Within scalar-relativistic MP2, an isolated Na⁰–Cu⁰ atom pair (lowest electronic state found, relative to the separate atoms) (remark: not checked against measurements; less sure, as one determinant describes the pair poorly) is found to have an interaction energy at a separation of 1.1 Å of 30.38 eV.

Within optB88-vdW//r²SCAN+rVV10, the reaction O-H* + Hf(MeCp)2Me(OMe) → O-Hf(MeCp)2(OMe)* + CH4 (Hf(MeCp)2Me(OMe) = methoxo(methyl)bis(methylcyclopentadienyl)hafnium) at a full inhibitor layer of acetic acid (bound by AcOH + OH* → C2H3O2* + H2O; 3.4 per nm²), less one molecule per cell, on a-SiO$_{2}$ with a surface OH coverage of 4.1 per nm² (1.45 nm² cell) (remark: not checked against measurements; one patch of a glass that a learned potential made; the slab has a lower form) is found to have a TS energy relative to separated reactants of -0.30 eV, a transition-state energy relative to the adsorbed state of 1.03 eV, a ΔE$_{TS}$ = E$_{TS}$(with inhibitor) − E$_{TS}$(without inhibitor), best site on each surface of 0.76 eV, a ΔE, separated reactants → adsorbed products of -2.62 eV and an overall reaction energy, separated reactants to separated products of -2.39 eV.

Within r²SCAN-D4//PBE0-D3(BJ), the gas-phase reaction Ga(NEt2)3 + H2O → Ga(NEt2)2(OH) + HNEt2 (remark: not checked against measurements; the saddle lies below the separated products; the reactants first form a complex; the barrier from the reactants' complex may be much higher) is found to have an apparent enthalpy barrier of the single step at 298 K, relative to infinitely separated reactants of -37.6 kJ/mol.

Within r²SCAN-D4//rev-vdW-DF2, CdCl$_{2}$(s) → CdCl$_{2}$(g) (layered structure, space group R-3m, 1 formula unit per primitive cell) (remark: the same calculation in rev-vdW-DF2 missed its lab check on differences between like compounds) is found to have a ΔE$_{sub}$ (static, no vibrations) of 184.5 kJ/mol, a heat of sublimation at 298 K of 181.1 kJ/mol and a change in D4 dispersion energy on sublimation (static, gas minus crystal) of 25.0 kJ/mol.

Within optB88-vdW//rev-vdW-DF2, SiHOC(CF$_{3}$)(CHC(CF$_{3}$)(O))* → hfac* + SiH* on Rh(211) (hfac: hexafluoroacetylacetonate) (remark: the same calculation in rev-vdW-DF2 missed its lab check; a lower path, on which other bonds change too, may exist; the saddle is mainly another motion than the bond's breaking) is found to have an E$_{TS}$ − E$_{IS}$, with the adsorbed reactant as initial state of 1.06 eV.

the elementary step AlH(CH$_{3}$)$_{2}$Cl* + * → AlH(CH$_{3}$)Cl* + CH$_{3}$* on Al-terminated RuAl(100) was studied in harmonic transition-state theory on optB88-vdW//rev-vdW-DF2 (remark: the same calculation in rev-vdW-DF2 missed its lab check on barriers; a lower path, on which other bonds change too, may exist), where its lg(k$_{fwd}$/s⁻¹) at 200 °C equals 0.8, its lg(k$_{fwd}$/s⁻¹) at 300 °C equals 3.2, its lg(k$_{fwd}$/s⁻¹) at 400 °C equals 4.8 and its log10 of the reverse rate constant in s⁻¹ at 300 °C, per site at unit coverages equals 1.2.

Within CCSD(T)//ωB97X-D3(BJ), the reaction VOCl$_{3}$(g) + e⁻ → VCl$_{3}$(g) + O⁻(g) (remark: not checked against measurements; some of this molecule's thresholds have a large triples correction) is found to have a thermodynamic threshold energy at 0 K of 4.63 eV.

Within rev-vdW-DF2, an ordered monolayer of the phosphonic acid C12H27O3P (R-PO(OH)2 → RPO3H* + ½ H2, R = dodecyl) on bare (100)-oriented copper surface (4.51 molecules per nm², 2 per cell) (remark: this kind of calculation missed its lab check; such changes were mostly too negative) is found to have a work function shift relative to the uncoated surface of -0.84 eV.

Within PBEsol, the C$_{\mathrm{O}}$ defect in sapphire (alumina) (charge +4, C relaxed off the site, like an interstitial beside a vacancy) is found to have a C–O distance for the 2 nearest O atoms among the neighbors of C and of its initial site of 1.32 angstrom, a C–O bond-stretching force constant k (2 closest O among the neighbours of C and of its original site) of 29.5 eV/Å², a C–Al distance for the 2 nearest Al atoms among the neighbors of C and of its initial site of 2.84 angstrom, a C–Al bond-stretching force constant k (2 closest Al among the neighbours of C and of its original site) of 0.6 eV/Å², an interatomic distance between C and the 3rd through 4th nearest of the aluminum atoms neighboring it or its unrelaxed position of 2.86 angstrom and a C–Al stretching force constant for the 3rd to 4th nearest Al among the neighbors of C and of its initial site of 0.5 eV/Å².

W on Ga's site in wurtzite GaN in P63mc (net spin 1 μB at charge +2 and 2 μB at charge +1) was studied in r2SCAN (remark: this method missed its lab check), where its charge-state transition level (2+/+) referenced to the VBM equals 1.42 eV and its charge-state transition level (2+/+) under the CBM equals 0.95 eV.

The reaction SnI* + 3 F* → Sn vacancy + SnF3I(g) at a top Sn atom (originally bonded to 6 F) on SnF4(001) (1.65 nm² cell) was studied in HSE06-D3(BJ)//r²SCAN+rVV10 (remark: not checked against measurements), where its energy to desorb the etch product equals 4.03 eV.

the gas-phase dissociative ionization e⁻ + MoCl5(NMe3) → MoCl5 + NMe3⁺ + 2 e⁻ was studied in B2GP-PLYP-D3(BJ)//ωB97X-D3(BJ) (remark: not checked against measurements), where its thermodynamic threshold energy at 0 K equals 8.72 eV.